- CoCu in P-6m2, (11-20) surface, 4.9 Å film: r2SCAN meta-GGA (remark: doubtful: it includes the strain energy of another functional's geometry) surface energy 2.18 J/m²
- Lu₄Sb₃P in Pm3̄m, calcium at the lutetium position (CaLu) (next to 6 Sb), 1 in 16: DFT (PBEsol) lattice constant a 5.896 Å, mean distance from the doped site to its 6 nearest neighbours 2.985 Å, change in volume per atom 0.955 %